DFT results

Within harmonic transition-state theory on r²SCAN+rVV10//rev-vdW-DF2, bond scission in Al(C$_2$H$_5$)$_3$* to give Al(C$_2$H$_5$)$_2$* and C$_2$H$_5$* on Al-terminated Al$_3$Ti(110) with a pre-existing Cl adlayer of 10.0 atoms per nm² (surface cell area 1.4 nm²) (remark: the same calculation in rev-vdW-DF2 missed its lab check on clean surfaces' barriers; the layer has a lower arrangement that the search missed; the surface itself rearranges; may include a further rebuilding of the surface; no saddle was found on the path; may be too fast, as any rise to the separated fragments isn't counted) is found to have a log10 of the unblocked reaction probability per gas-surface encounter at 300 °C (no blocking by the layer) of -0.3.
Within harmonic transition-state theory on RPBE//rev-vdW-DF2, the reaction Ru(dmpd)2* → Ru(CH3C(CH2)CHC(CH2)CH2)(dmpd)* + H* on Ru(10-15) precovered with 11.8 H per nm² (1.69 nm² cell, dmpd: 2,4-dimethylpentadienyl) (remark: may be too fast, as any rise to the separated fragments isn't counted) is found to have a log10 of the unblocked reaction probability per gas-surface encounter at 300 °C (no blocking by the layer) of -22.8.
the elementary step H$_2$O* → OH* + H* on the Rh(111) surface precovered by 2.5 Me-amd nm⁻² (1.57 nm² cell, Me-amd: N,N'-dimethylacetamidinate) was studied in harmonic transition-state theory on RPBE//rev-vdW-DF2 (remark: any barrier to entering the layer is left out), where its log10 of the unblocked reaction probability per gas-surface encounter at 300 °C (no blocking by the layer) equals -11.5.
the reaction chd* → cyclo[CH$_2$CHCHCHCHCH]* + H* on Ir(111) precovered with 5.8 CO per nm² (1.03 nm² cell, chd: 1,3-cyclohexadiene) was studied in harmonic transition-state theory on rev-vdW-DF2 (remark: this method missed its lab check on clean surfaces' barriers; the layer rearranges into a higher form than its reference, and a lower one may exist; any barrier to entering the layer is left out; may be too fast, as any rise to the separated fragments isn't counted), where its log10 of the unblocked reaction probability per gas-surface encounter at 300 °C (no blocking by the layer) equals 0.0.
Si$_2$H$_6$* dissociation into SiH$_3$SiH$_2$* and H* on Si-terminated NbSi$_2$(10-12) with 5.2 preadsorbed I atoms per nm² (surface cell area 1.53 nm²) was studied in harmonic transition-state theory on rev-vdW-DF2 (remark: this method missed its lab check on clean surfaces' barriers; the layer rearranges into a higher form than its reference, and a lower one may exist; any barrier to entering the layer is left out; no saddle, as the path falls straight to the products), where its log10 of the unblocked reaction probability per gas-surface encounter at 300 °C (no blocking by the layer) equals -0.4.
Within harmonic transition-state theory on r²SCAN+rVV10//rev-vdW-DF2, bond scission in Al(C$_2$H$_5$)$_3$* to give Al(C$_2$H$_5$)$_2$* and C$_2$H$_5$* on Al-terminated RuAl(100) with a pre-existing Cl adlayer of 5.6 atoms per nm² (surface cell area 1.07 nm²) (remark: the same calculation in rev-vdW-DF2 missed its lab check on clean surfaces' barriers; the search may have missed a lower arrangement of the layer; any barrier to entering the layer is left out; may be too fast, as any rise to the separated fragments isn't counted) is found to have a log10 of the unblocked reaction probability per gas-surface encounter at 300 °C (no blocking by the layer) of 0.0.
Within harmonic transition-state theory on r²SCAN+rVV10//rev-vdW-DF2, the reaction Mo((CH3)3CN)2Cl2* → Mo(CH3C(CH2)(CH3)N)((CH3)3CN)Cl2* + H* on Mo(110) precovered with 6.8 Cl per nm² (1.75 nm² cell) (remark: the same calculation in rev-vdW-DF2 missed its lab check on clean surfaces' barriers; may be too fast, as any rise to the separated fragments isn't counted) is found to have a log10 of the unblocked reaction probability per gas-surface encounter at 300 °C (no blocking by the layer) of 0.0.
SiH$_3$CH$_3$* → SiH$_2$CH$_3$* + H*, Co/Si-terminated CoSi(100), 2.6 acac nm⁻² precoverage (1.56 nm² cell, acac: acetylacetonate) was studied in harmonic transition-state theory on optB88-vdW//rev-vdW-DF2 (remark: the same calculation in rev-vdW-DF2 missed its lab check on clean surfaces' barriers; any barrier to entering the layer is left out), where its log10 of the unblocked reaction probability per gas-surface encounter at 300 °C (no blocking by the layer) equals -3.3.
Within harmonic transition-state theory on RPBE//rev-vdW-DF2, the reaction Ni(EtCp)2* → Ni(EtCp)* + (EtCp)* on Al/Ni-terminated NiAl(110) precovered with 2.4 (EtCp) per nm² (surface cell area 1.64 nm²) (remark: the layer rearranges into a higher form than its reference, and a lower one may exist; the search may have missed a lower arrangement of the layer; DFT didn't follow the whole path; the saddle is mainly another motion than the bond's breaking; may be too fast, as any rise to the separated fragments isn't counted) is found to have a log10 of the unblocked reaction probability per gas-surface encounter at 300 °C (no blocking by the layer) of -47.8.
the reaction Cu(P(CH3)3)(Cp)* → Cu(P(CH3)3)* + (Cp)* on Al-terminated θ-CuAl2(001) precovered with 2.7 CH3CH(CH2)CH3 per nm² (surface cell area 1.83 nm²) was studied in harmonic transition-state theory on optB88-vdW//rev-vdW-DF2 (remark: the same calculation in rev-vdW-DF2 missed its lab check on clean surfaces' barriers; the saddle has no imaginary mode on a rigid slab; the surface itself rearranges; the layer rearranges into a higher form than its reference, and a lower one may exist; the search may have missed a lower arrangement of the layer; may be too fast, as any rise to the separated fragments isn't counted), where its log10 of the unblocked reaction probability per gas-surface encounter at 300 °C (no blocking by the layer) equals 0.0.
the reaction AlI3* → AlI2* + I* on Al/Ir-terminated IrAl(110) precovered with 15.6 Ir per nm² (1.02 nm² cell) was studied in harmonic transition-state theory on optB88-vdW//rev-vdW-DF2 (remark: the same calculation in rev-vdW-DF2 missed its lab check on clean surfaces' barriers; may be too fast, as any rise to the separated fragments isn't counted), where its log₁₀ of the surface reaction probability per collision from the gas phase at 300 °C equals 0.0.
Within harmonic transition-state theory on RPBE//rev-vdW-DF2, the reaction Al(CH3CH(CH2)CH3)3* → Al(CH3CH(CH2)CH3)2* + CH3CH(CH2)CH3* on Al/Sc-terminated Al3Sc(111) precovered with 2.0 acac per nm² (2.03 nm² cell, acac: acetylacetonate) (remark: the layer rearranges into a higher form than its reference, and a lower one may exist; may be too fast, as any rise to the separated fragments isn't counted) is found to have a log10 of the unblocked reaction probability per gas-surface encounter at 300 °C (no blocking by the layer) of -25.7.